Computed values

clean Si(001)-2×1, strained by +1.5% in its plane, reaction AsH3(g) → AsH2* + H* (dissociative adsorption) at the two atoms of one dimer (bare Si and bare Si), 2.44 nm² cell / r2SCAN+rVV10 / As-Si distance at the transition state (a bond that the reaction forms): 2.40 Å / H-Si distance at the transition state (a bond that the reaction forms): 2.15 Å / As-H distance at the transition state (a bond that the reaction breaks): 1.63 Å / lower bound on the transition state's imaginary frequency: 848 cm-1